When monoclinic (P21/c) HfO2 with Al on 12.5% of the cation sites and compensating vacancies on 3.12% of the O sites, with the dopants clustered on neighbouring sites (stress-free, Hf28Al4O62 cell) is calculated with r²SCAN+rVV10, the beta angle of the monoclinic unit cell is 100 degrees and the volume per cation is 33.51 Å³.